DFT results

At the transition-state theory on optB88-vdW//r²SCAN+rVV10 level, MoO2Cl2 adsorbed on a full inhibitor layer of butanethiol (bound by BuSH + OH* → C4H9S* + H2O; 3.8 per nm²) on hydroxyl-covered (-111) face of monoclinic-phase HfO₂ with 2.3 singly coordinated and 2.3 bridging OH species per nm² (1.31 nm² cell) (remark: not checked against measurements; with estimated vibrations) shows a k_B T² d ln k_des/dT for molecular desorption at 400 °C of 0.96 eV, a log10 of the molecular desorption rate constant in s⁻¹ at 250 °C of 7.8, a log10 of the molecular desorption rate constant in s⁻¹ at 400 °C of 9.9 and a log10 of the molecular desorption rate constant in s⁻¹ at 550 °C of 11.2.

According to transition-state theory on HSE06-D3(BJ)//r²SCAN+rVV10, hydridodimethylaluminium adsorbed on a full inhibitor layer of (dimethylamino)trimethylsilane (bound by SiMe3(NMe2) + H* → SiC3H9* + C2H7N; 2.8 per nm²), less one molecule per cell, on a-SiO₂ with an OH site density of 4.1 sites/nm² (1.45 nm² cell) (remark: not checked against measurements; one patch of a glass that a learned potential made; the slab has a lower form; with estimated vibrations) has a k_B T² d ln k_des/dT for molecular desorption at 250 °C of 0.93 eV, a log10 of the molecular desorption rate constant in s⁻¹ at 150 °C of 7.8, a log10 of the molecular desorption rate constant in s⁻¹ at 250 °C of 10.0 and a log10 of the molecular desorption rate constant in s⁻¹ at 350 °C of 11.4.

According to transition-state theory on ωB97M-V//r²SCAN+rVV10, HfCl4 adsorbed on a full inhibitor layer of pinacolborane (bound by HBpin + H* → BC6H12O2* + H2; 1.7 per nm²), less one molecule per cell, on amorphous Si3N4 with 4.3 NH2 and 4.3 NH per nm² (1.16 nm² cell) (remark: not checked against measurements; one patch of a glass that a learned potential made; the slab has a lower form; with estimated vibrations) has a k_B T² d ln k_des/dT for molecular desorption at 250 °C of 2.22 eV, a log10 of the molecular desorption rate constant in s⁻¹ at 150 °C of -7.3, a log10 of the molecular desorption rate constant in s⁻¹ at 250 °C of -2.2 and a log10 of the molecular desorption rate constant in s⁻¹ at 350 °C of 1.2.

At the transition-state theory on r²SCAN+rVV10 level, bis(ethylcyclopentadienyl)ruthenium adsorbed on a full inhibitor layer of (tert-butyl)(dimethylamino)dimethylsilane (bound by SiMe2(tBu)(NMe2) → SiC8H20N* + ½ H2; 1.9 per nm²), less one molecule per cell, on bare Ru(0001) (1.57 nm² cell) (remark: not checked against measurements; the inhibitors move aside, over an unknown barrier; with estimated vibrations) shows a k_B T² d ln k_des/dT for molecular desorption at 250 °C of 2.03 eV, a base-10 logarithm of the Arrhenius A factor for non-dissociative desorption in s⁻¹ at 250 °C of 18.5, a log10 of the molecular desorption rate constant in s⁻¹ at 150 °C of -5.7, a log10 of the molecular desorption rate constant in s⁻¹ at 250 °C of -1.0 and a log10 of the molecular desorption rate constant in s⁻¹ at 350 °C of 2.1.